First-principles data

formula, system, functional, remark, "defect formation energy of the additional H, from H2 at 0 K, without corrections [eV]"
short-circuited W(110)/Hf0.5Zr0.5O2(001)/W(110) capacitor with a polar Pca2_1 film, "8-cation-plane film, ordered cation arrangement, bcc W electrodes strained in-plane to match the film, sharp interfaces, single domain, P referenced to the cubic fluorite phase and pointing up, H interstitial between cation planes 7 and 8 counted from the bottom, 1 per 79 Å², charge-neutral supercell", LDA on r2SCAN+rVV10 geometries, not checked against measurements, 0.45